Computed values

Compound; Space group; Case; Functional; Result; lab value
NaBiTe2 (sodium bismuth telluride); R3m; (11-20) surface, 7.9 Å film; DFT (PBEsol); surface energy γ 0.2 J/m2; -
BN; P-6m2; ultrathin sheet, 1 layer; revTPSS; electron affinity (EA) 1.0 eV; BN (cubic, F-43m): electron affinity -0.3 eV